According to LDA, ordered TiNi2In0.5Ga0.5 (P4/mmm) has a N(E) within ~0.2 eV of EF of 0.992 states/eV per atom.
At the HSE06 level, Sc2CoAl4Ge2 (I4/mmm) (-3.6% biaxial strain in the (100) plane) shows a N(E) within ~0.2 eV of EF of 0.200 states/eV per atom, a total energy per atom referenced to zero strain of 36.17 meV per atom and an average in-plane normal stress (+ tensile, − compressive) of -10.39 GPa.
At the HSE06 level, Sr2IrPtSi2 (P-4m2) shows a N(E) within ~0.2 eV of EF of 0.255 states/eV per atom.
According to SCAN, TiPd2 (I4/mmm) (5 GPa) has a N(E) within ~0.2 eV of EF of 0.638 states/eV per atom and an avg. Fermi velocity vF of 3.420 10⁵ m/s.
According to LDA, FeNiLi2 (P4mm) has a N(E) within ~0.2 eV of EF of 0.928 states/eV per atom, an avg. Fermi velocity vF of 2.818 10⁵ m/s, a spin polarization near the Fermi level of -31.76 % and a max. atomic spin moment ms of 2.199 μ_B.
At the MS-B86bl level, La2Ni3MnSi4 (P-4m2) (on the lattice of La2Ni3MnGe4) shows a N(E) within ~0.2 eV of EF of 0.570 states/eV per atom and a max. atomic spin moment ms of 3.598 μ_B.
At the BEEF-vdW level, Pt2Co5Ni3 (P3m1) (at 20 GPa) shows a N(E) within ~0.2 eV of EF of 1.040 states/eV per atom, a spin polarization near the Fermi level of -70.27 % and a max. atomic spin moment ms of 1.819 μ_B.
According to optB88-vdW, Ti2CuAl (Pmmm) (+1.5% biaxial strain in the (001) plane) has a N(E) within ~0.2 eV of EF of 0.862 states/eV per atom, a total energy per atom referenced to zero strain of 4.629 meV per atom and an average in-plane normal stress (+ tensile, − compressive) of 3.231 GPa.
According to r2SCAN, TiCrP8 (C2) (remark: doubtful) has a N(E) within ~0.2 eV of EF of 0.305 states/eV per atom, a spin polarization near the Fermi level of -61.09 % and a max. atomic spin moment ms of 1.575 μ_B.
At the HSE06 level, Mg5Zn (Amm2) ((100) plane strained biaxially by +2%) shows a N(E) within ~0.2 eV of EF of 0.322 states/eV per atom, a total energy per atom referenced to zero strain of 4.593 meV per atom and an average in-plane normal stress (+ tensile, − compressive) of 1.571 GPa.
According to PBEsol, Sc3ZnS (Cmcm) has a N(E) within ~0.2 eV of EF of 0.568 states/eV per atom.
According to HSE06, Pt5Cu (Cmmm) has a N(E) within ~0.2 eV of EF of 0.560 states/eV per atom.
At the HSE06 level, Ni5Au2Sn (I4/mmm) shows a N(E) within ~0.2 eV of EF of 0.309 states/eV per atom.
At the WC level, Ti3Cu (Pm-3m) ((110) plane strained biaxially by +1%) shows a N(E) within ~0.2 eV of EF of 1.633 states/eV per atom and an avg. Fermi velocity vF of 1.657 10⁵ m/s.
According to PBEsol, VWCN (P3m1) has a N(E) within ~0.2 eV of EF of 0.545 states/eV per atom.
According to r2SCAN+SOC, Ca2ReO4 (I4/mmm) (lattice parameters set to Ca2MnO4 values) has a N(E) within ~0.2 eV of EF of 0.220 states/eV per atom.
At the r2SCAN level, WRu3NiSi5 (P4mm) shows a N(E) within ~0.2 eV of EF of 0.433 states/eV per atom.
At the r2SCAN+rVV10 level, Ta4AuC2As (P-6m2) ((0001) plane strained biaxially by +1.6%, remaining dimensions unchanged) (remark: doubtful: the average over energy may be far from the value at the Fermi level itself, and can even change the other way) shows a N(E) within ~0.2 eV of EF of 0.304 states/eV per atom.
According to PBEsol, Fe5Ga (P-3m1) has a N(E) within ~0.2 eV of EF of 0.783 states/eV per atom, a spin polarization near the Fermi level of -29.44 % and a max. atomic spin moment ms of 2.318 μ_B.
At the rMS-RPBEl level, Cd2SnS2Te (I4/mmm) shows a N(E) within ~0.2 eV of EF of 0.108 states/eV per atom.
According to LDA, BePbPSb (Cc) has a N(E) within ~0.2 eV of EF of 0.114 states/eV per atom.
According to HSE12s, Pd5NiGe4 (Pm) (+0.75% uniaxial strain along [100]) has a N(E) within ~0.2 eV of EF of 0.149 states/eV per atom, a total energy per atom referenced to zero strain of 0.300 meV per atom and a σ (uniaxial, tension positive) of 0.843 GPa.
According to r2SCAN-L, TiMo5Ge2 (P-4m2) (8 GPa) has a N(E) within ~0.2 eV of EF of 0.457 states/eV per atom.
At the LDA level, Fe6SnSi (P4/mmm) (no spin) shows a N(E) within ~0.2 eV of EF of 1.970 states/eV per atom.
At the LDA level, Sr2RhZn (P21/m) shows a N(E) within ~0.2 eV of EF of 0.468 states/eV per atom.
According to PBEsol, La3YIn4 (P4/mmm) (+4.5% uniaxial strain along [100]) has a N(E) within ~0.2 eV of EF of 0.590 states/eV per atom.
At the r2SCAN level, HfNbPtS6 (P3m1) (+2% uniaxial strain along [11-20]) shows a N(E) within ~0.2 eV of EF of 0.267 states/eV per atom.
According to LDA+SOC, HfNb9 (P4/mmm) has a N(E) within ~0.2 eV of EF of 1.587 states/eV per atom.
At the HSE06 level, A15 V3Co (uniaxially strained by +2% along [110]) (remark: doubtful: the average over energy may be far from the value at the Fermi level itself, and can even change the other way) shows a N(E) within ~0.2 eV of EF of 0.346 states/eV per atom.
At the r2SCAN level, Ti6RhPd (Pm-3) (on the lattice of V6RhPd) (remark: doubtful: the average over energy may be far from the value at the Fermi level itself, and can even change the other way) shows a N(E) within ~0.2 eV of EF of 1.169 states/eV per atom.
At the r2SCAN level, Pt3Ir2Co5 (P3m1) shows a N(E) within ~0.2 eV of EF of 0.858 states/eV per atom, a spin polarization near the Fermi level of -36.85 % and a max. atomic spin moment ms of 2.135 μ_B.
According to MGGAC, L12 NbAl3 has a N(E) within ~0.2 eV of EF of 0.535 states/eV per atom and an avg. Fermi velocity vF of 5.915 10⁵ m/s.